Computed values

- In$_{2}$AuPdZr$_{2}$Mg$_{2}$ in P$\bar{4}$m2: DFT (PBEsol) (remark: doubtful) ΔH$_{mix}$ relative to MgZrPdIn (F$\bar{4}$3m) and MgZrAuIn (F$\bar{4}$3m) -6.748 meV atom⁻¹